Simulation summary

crystal, symmetry, case, theory, remark, result, experimental value
CuNpSbO, "P4/nmm, no. 129", sheared by +3.6% between the [110] and [001] axes, WC, -, N(E) within ~0.2 eV of EF 1.530 states/eV per atom; spin polarisation in the vicinity of the Fermi level 86.79 %; largest local spin magnetic moment μ_spin 3.184 μB, -
V2Re7, P-3m1, -, BLYP, -, N(E) within ~0.2 eV of EF 0.894 states/eV per atom, -
AlIn2As2Sb, "P-3m1, no. 164", -, optB88-vdW, -, N(E) within ~0.2 eV of EF 0.518 states/eV per atom, -
fluorite-type In2Au, -, uniaxially strained by +0.75% along [111], SCAN+rVV10, -, N(E) within ~0.2 eV of EF 0.282 states/eV per atom; average Fermi velocity 12.76 10⁵ m/s; strain energy per atom -1.217 meV per atom; stress along the uniaxial loading direction (positive for tension) -0.664 GPa, -
Al4Ir2Fe, "I4/mmm, no. 139", at the lattice parameters of FeCo2Al4, vdW-DF, -, N(E) within ~0.2 eV of EF 0.239 states/eV per atom; largest local spin magnetic moment μ_spin 0.000 μB, -
Zr2Ti2MoC4, Cm, -3% biaxial strain in the (001) plane, PBEsol, -, N(E) within ~0.2 eV of EF 0.447 states/eV per atom; strain energy per atom 36.01 meV per atom; mean in-plane normal stress in the tension-positive convention -16.30 GPa, -
Al2NiIr2CoHf2, "P-4m2, no. 115", -, LDA, -, N(E) within ~0.2 eV of EF 0.622 states/eV per atom; spin polarisation in the vicinity of the Fermi level -1.69 %; largest local spin magnetic moment μ_spin 0.772 μB, -
In4NPSb2, "P3m1, no. 156", at the lattice parameters of In4NPAs2, r²SCAN, -, N(E) within ~0.2 eV of EF 0.124 states/eV per atom, -
CoNbZrSi2, "I-4m2, no. 119", -, LDA, -, N(E) within ~0.2 eV of EF 0.901 states/eV per atom; spin polarisation in the vicinity of the Fermi level -3.57 %; largest local spin magnetic moment μ_spin 0.861 μB, -
Pt3V, "P63/mmc, no. 194", ferromagnetic, r²SCAN+rVV10, -, N(E) within ~0.2 eV of EF 0.867 states/eV per atom; spin polarisation in the vicinity of the Fermi level 49.74 %; largest local spin magnetic moment μ_spin 1.192 μB, "Pt3V (phase not stated): ordered moment = 1 μB (for V, 1.7 K, atomically ordered)"
W3TaTi, "Fmm2, no. 42", -, mBEEF, -, N(E) within ~0.2 eV of EF 0.840 states/eV per atom, -
Dy2CuGa, P4/mmm, -1.5% uniaxial strain along [001], HISS, not the ground state, N(E) within ~0.2 eV of EF 0.460 states/eV per atom; spin polarisation in the vicinity of the Fermi level 7.33 %; largest local spin magnetic moment μ_spin 5.075 μB, -
ZnTa3, "Pm-3n, no. 223", at the lattice parameters of Ta3Au, vdW-DF-cx, doubtful, N(E) within ~0.2 eV of EF 1.375 states/eV per atom, -
PbPt6Ta, "P4/mmm, no. 123", -, HSE06, -, N(E) within ~0.2 eV of EF 0.395 states/eV per atom, -
NiPd4Fe4Mn, "P4mm, no. 99", -, WC, -, N(E) within ~0.2 eV of EF 0.689 states/eV per atom; spin polarisation in the vicinity of the Fermi level -49.29 %; largest local spin magnetic moment μ_spin 3.328 μB, -
Co5Cr, "P4/mmm, no. 123", -, r²SCAN, -, N(E) within ~0.2 eV of EF 0.816 states/eV per atom; spin polarisation in the vicinity of the Fermi level -24.55 %; largest local spin magnetic moment μ_spin 1.889 μB, -
Co2Mo3Nb4, "P-3m1, no. 164", -, r²SCAN+rVV10, -, N(E) within ~0.2 eV of EF 0.776 states/eV per atom; spin polarisation in the vicinity of the Fermi level 37.65 %; largest local spin magnetic moment μ_spin 1.637 μB, -
SnInMgSb, "P4mm, no. 99", "uniaxially strained by +1.5% along [001], zero transverse strain", HSE06, doubtful, N(E) within ~0.2 eV of EF 0.402 states/eV per atom; average Fermi velocity 9.480 10⁵ m/s, -
Ru2TaZr, "P4/mmm, no. 123", uniaxially strained by +1.2% along [100], r²SCAN+D3(BJ)-ATM, -, N(E) within ~0.2 eV of EF 0.802 states/eV per atom; average Fermi velocity 3.477 10⁵ m/s; strain energy per atom 2.127 meV per atom; stress along the uniaxial loading direction (positive for tension) 2.925 GPa, -
D019 GaFe3, -, uniaxially strained by +1% along [0001], r²SCAN, -, N(E) within ~0.2 eV of EF 0.490 states/eV per atom; spin polarisation in the vicinity of the Fermi level -32.06 %; largest local spin magnetic moment μ_spin 2.521 μB, "unstrained GaFe3 (Fm-3m): ordered moment = 1.5 μB (for Fe, 298 K, site A)"
Mo2W3Ta3, "Immm, no. 71", uniaxially strained by -1.2% along [001], r²SCAN, -, N(E) within ~0.2 eV of EF 0.471 states/eV per atom; strain energy per atom 2.263 meV per atom; stress along the uniaxial loading direction (positive for tension) -3.531 GPa, -
Ga5N4As, R3m, -, PBEsol, -, N(E) within ~0.2 eV of EF 0.184 states/eV per atom, -
CsCl-type RuV, -, -, LDA, -, N(E) within ~0.2 eV of EF 1.557 states/eV per atom; average Fermi velocity 3.130 10⁵ m/s; G_VRH 87.42 GPa; Hill-averaged Young's modulus 238.3 GPa; elastic tensor component C11 370.2 GPa; elastic tensor component C12 249.0 GPa, -
AgMo, "R-3m, no. 166", -, PBEsol, -, N(E) within ~0.2 eV of EF 0.744 states/eV per atom; average Fermi velocity 5.940 10⁵ m/s, -